First-principles data

We ran ωB97X-D3(BJ) on the Rh(CO)4 + H2O abstraction channel of the gas-phase RhH(CO)4 + OH reaction and found that its R_Rh–H (reacting bond in reactant 1) is 1.58 Å, its first-reactant Mayer bond order for the Rh–H bond that undergoes reaction is 0.78 and its Hirshfeld stockholder charge of the first reactant's rhodium atom is 0.16 e.
When the metathesis reaction RhF6 + BH3 → RhHF5 + BH2F in the gas phase is calculated with ωB97X-D3(BJ) (remark: a species has a lower, rearranged form), the length of the newly formed Rh–H bond in the first product is 1.55 Å, the Mayer bond order of the first product's new rhodium–hydrogen bond is 0.82 and the partial atomic charge (Hirshfeld) on Rh in product 1 is 0.92 e.
We ran ωB97X-D3(BJ) on the metathesis reaction RhH(CO)4 + Al(CH3)3 → Rh(CH3)(CO)4 + AlH(CH3)2 in the gas phase and found that its R_Rh–H (reacting bond in reactant 1) is 1.58 Å, its first-reactant Mayer bond order for the Rh–H bond that undergoes reaction is 0.78, its Hirshfeld stockholder charge of the first reactant's rhodium atom is 0.16 e, its separation between the Al and C atoms of the second reactant's reacting bond is 1.96 Å, its Mayer bond order of the second reactant's reacting aluminum–carbon bond is 1.05 and its Hirshfeld atomic charge q(Al) in the second reactant is 0.59 e.
When the gas-phase ligand exchange RhF6 + SiH2Cl2 → RhHF5 + SiHCl2F is calculated with ωB97X-D3(BJ) (remark: a species has a lower, rearranged form), the length of the newly formed Rh–H bond in the first product is 1.55 Å, the Mayer bond order of the first product's new rhodium–hydrogen bond is 0.82 and the partial atomic charge (Hirshfeld) on Rh in product 1 is 0.92 e.
When the gas-phase ligand exchange Rh(Me-amd)(CO)2 + AlH3 → RhH(CO)2 + AlH2(Me-amd) (Me-amd: N,N'-dimethylacetamidinate) is calculated with ωB97X-D3(BJ), the length of the newly formed Rh–H bond in the first product is 1.52 Å, the Mayer bond order of the first product's new rhodium–hydrogen bond is 0.92, the partial atomic charge (Hirshfeld) on Rh in product 1 is 0.08 e, the distance between the newly bonded Al and N atoms in the second product is 1.93 Å, the Mayer bond order of the new Al-N bond in the second product is 1.31 and the q_Hirshfeld(Al) in product 2 is 0.39 e.
When gaseous RhHCl2 is calculated with PBE0-D3(BJ) (remark: a ground state's spin is unsure), the coordination bond length Rh-H, central atom to ligand is 1.519 Å, the coordination bond length Rh-Cl, central atom to ligand is 2.180 Å, the IAO atomic charge at the Rh centre is 0.69 e and the QTAIM charge on the central Rh is 0.76 e.
We ran ωB97X-D3(BJ) on gaseous RhH3 (name: rhodium trihydride) and found that its r(Rh-H) (center to ligand) is 1.506 Å and its H–Rh–H angle is 83 °.